DFT results

PET-OMat-S (machine-learned potential) run on Ta-W-Co compound TaWCo3 (#9) finished: formation energy per atom = -0.1 eV atom⁻¹
MACE-MPA-0 (machine-learned potential) run on Zr4Ti3Mn5V4 (I4mm) finished: formation energy per atom = 0.0 eV atom⁻¹
WC run on scandium ruthenium selenide Sc6RuSe2 (#189) (remark: doubtful: it includes the strain energy of another functional's geometry) finished: formation energy per atom = -0.9 eV atom⁻¹
MACE-MPA-0 (machine-learned potential) run on BaSi4O9 (P-6c2) finished: formation energy per atom = -3.0 eV atom⁻¹
N12 run on Ru4CoAl5 (P4/mmm) finished: formation energy per atom = -0.7 eV atom⁻¹
PET-OMAD-S (machine-learned potential) run on AgPdPb8 (C222) finished: formation energy per atom = 0.0 eV atom⁻¹
PET-OMAD-S+D3(BJ) (machine-learned potential) run on BaBiLiSSe2 (#63) finished: formation energy per atom = -1.3 eV atom⁻¹
PBEsol run on Pt5Ag (Cmmm) finished: formation energy per atom = 0.0 eV atom⁻¹
HSE06+D3(BJ) run on zirconium vanadium tin selenide ZrV2SnSe8 (#5), isolated sheet, 1 layer (remark: doubtful: it includes the strain energy of another functional's geometry) finished: formation energy per atom = -0.7 eV atom⁻¹
PET-OMat-S (machine-learned potential) run on FeZn2Al6 (P-62m) finished: formation energy per atom = -0.1 eV atom⁻¹
PET-MAD-S 1.6 (machine-learned potential) run on V-Mo compound V10Mo (#12) finished: formation energy per atom = 0.0 eV atom⁻¹
PBEsol run on Pd7Sn4Pb4 (Pm) finished: formation energy per atom = -0.4 eV atom⁻¹
MS1 run on Y-Pd-Au-Ag compound YPdAuAg (#119) (remark: doubtful: it includes the strain energy of another functional's geometry) finished: formation energy per atom = -0.7 eV atom⁻¹
r²SCAN run on Sc-Hf-Zr compound ScHfZr6 (#38) finished: formation energy per atom = 0.0 eV atom⁻¹
PBEsol run on Li2TlAsS4 (I-42m) finished: formation energy per atom = -0.7 eV atom⁻¹
PET-MAD-S 1.6 (machine-learned potential) run on Y-Ag-Ga compound Y2Ag2Ga3 (#12) finished: formation energy per atom = -0.5 eV atom⁻¹
r²SCAN run on Ta-Ni-Al compound TaNiAl2 (#123) finished: formation energy per atom = -0.5 eV atom⁻¹
mBEEF run on PbClI (#129) (remark: doubtful: it includes the strain energy of another functional's geometry) finished: formation energy per atom = -1.0 eV atom⁻¹
MS-PBEl run on Sc-Cu-Ag compound ScCu2Ag3 (#44) (remark: doubtful: it includes the strain energy of another functional's geometry) finished: formation energy per atom = -0.1 eV atom⁻¹
r²SCAN+D3(BJ)-ATM run on Sc-Zn-Sn compound ScZnSn (#62) finished: formation energy per atom = -0.5 eV atom⁻¹
HSE06 run on Ti-Ni-Cu compound TiNi5Cu2 (#139) (remark: doubtful: it includes the strain energy of another functional's geometry) finished: formation energy per atom = -0.1 eV atom⁻¹
r²SCAN run on GeTe2 (#92) finished: formation energy per atom = 0.0 eV atom⁻¹
PBEsol run on NaPb4B3N6 (Im-3m) finished: formation energy per atom = -0.1 eV atom⁻¹
HSE06 run on CoTeO3 (#62) (remark: not the ground state) finished: formation energy per atom = -1.2 eV atom⁻¹
HSE06 run on cesium chloride CsCl2 (#139) finished: formation energy per atom = -1.4 eV atom⁻¹
MACE-MPA-0 (machine-learned potential) run on Sc-Co-Cu-Au compound Sc2Co3CuAu3 (#8) finished: formation energy per atom = -0.4 eV atom⁻¹
optB86b-vdW run on tantalum ruthenium nickel silicide Ta2RuNiSi2 (#160) (remark: doubtful: it includes the strain energy of another functional's geometry) finished: formation energy per atom = -0.4 eV atom⁻¹
r²SCAN+D3(BJ) run on barium bismuth oxide BaBi2O4 (#166), isolated sheet, 1 layer finished: formation energy per atom = -1.7 eV atom⁻¹
r²SCAN+D3(BJ) run on Mg3PtGa3Ge2 (P-62m) finished: formation energy per atom = -0.4 eV atom⁻¹
MACE-MPA-0 (machine-learned potential) run on cesium beryllium oxide Cs2BeO2 (#12) finished: formation energy per atom = -1.9 eV atom⁻¹
r²SCAN run on palladium silver telluride Pd3AgTe (#11) finished: formation energy per atom = -0.2 eV atom⁻¹
HSE06 run on palladium selenide PdSe (#131) (remark: doubtful: it includes the strain energy of another functional's geometry) finished: formation energy per atom = -0.5 eV atom⁻¹